Calculated properties

crystal & symmetry & case & theory & result \\
\hline
Mg11Al6Ti6O32 & R-3m & - & r²SCANh & calculated VBM–CBM gap 4.50 eV \\
Ta7W & Im-3m & - & r²SCAN+rVV10 & mean surface energy of the equilibrium morphology 3.12 J m-2; percentage of total facet area from the dominant form in the equilibrium morphology 50 %; flatness of the Wulff construction 1; elongation of the Wulff shape 1; Wadell sphericity of the Wulff polyhedron 0.97; formation energy of a 5-nanometer particle 0.408 eV/atom \\
2H-CuScO2 & P63/mmc & - & r²SCAN+U & formation enthalpy -2.68 eV/atom \\
sulvanite-type copper tantalum telluride & - & - & r²SCAN & calculated VBM–CBM gap 1.32 eV \\
Ni12Pd4B & Cmcm & - & r²SCAN & incompressibility 196 GPa \\
Y2CI2 & P-3m1 & - & r²SCAN+rVV10 & interlayer slip barrier per unit area 1.04 meV/Å²; sliding energy barrier (higher value if there are two interlayer gaps) 1.04 meV/Å² \\
CuZn14Ga4Al5V8N32 & P1 & substitutional Li on the Zn site & the study of a defect (r²SCAN, along one configuration coordinate) & room-temperature spectral width of the acceptor emission 0.34 eV; defect electron-phonon coupling strength (Huang-Rhys S) 3.2 \\
Li2C5O5·2H2O & C2/c & (001) slab & r²SCAN+rVV10 & valence band maximum below the vacuum level 6.17 eV \\